[DFT (r2SCAN)] AgMoO2(AsO4) (Pnma), (001) slab: surface energy σ = 0.3 J m-2
[r2SCAN+rVV10] Ba9Zn4N (I4/m): bulk modulus B0 = 18 GPa
[the study of adsorption in HSE06 (starting from r2SCAN's structures)] Cu6MoO8 (Pm-3), (111) slab: adsorption energy E_ads of OH calculated with the HSE06 hybrid functional = 0.31 eV
[DFT (r2SCAN)] Bi31RuO32Se16 (P4mm): calculated energy gap = 0.7 eV
[HSE06+MBD-FI (on r2SCAN+rVV10's structures)] 1T-TaSe2, scheme: MBD-FI, parts: layers: E_exf (HSE06+MBD-FI) = 24.61 meV Å⁻²
[r2SCAN+rVV10] BaSrAu2Bi2 (P-3m1): crystallographic density Dx = 9.36 g/cm^3, energy relative to competing phases = -4 meV atom⁻¹, E_coh = 3.69 eV per atom, N(EF) = 0.04 per eV per atom
[G0W0 from r2SCAN] monazite-type SrSeO4: calculated G0W0 band gap = 7.35 eV
[r2SCAN+U] ScV2O6 (C2/m): crystallographic density Dx = 4.14 g/cm^3, energy relative to competing phases = 74 meV atom⁻¹
[r2SCAN+rVV10] K3AuI6 (P21/c): volume = 40 Å³/atom
[r2SCAN+rVV10] YSc2Sb (Cmcm): bulk modulus B0 = 71 GPa
[DFT (r2SCAN)] Co3Ru (P-6m2): total magnetic moment per atom = 0.0 Bohr magnetons per atom
[DFT (r2SCAN)] Sc2AgS (Cmcm), (101) slab: surface energy σ = 0.9 J m-2
[DFT (r2SCAN)] Rh2Si (I4/mcm): total magnetic moment per atom = 0.0 Bohr magnetons per atom
[hybrid DFT (HSE06)] Cu2SnSeS2 (Cc): volume = 21 Å³/atom
[r2SCAN+rVV10] CoGe3S8F48 (C2/m): crystallographic density Dx = 2.87 g/cm^3, energy relative to competing phases = 54 meV atom⁻¹, E_coh = 3.43 eV per atom
[DFT (r2SCAN)] YCu2Sb2 (P4/nmm), (103) slab: work function φ = 4.3 eV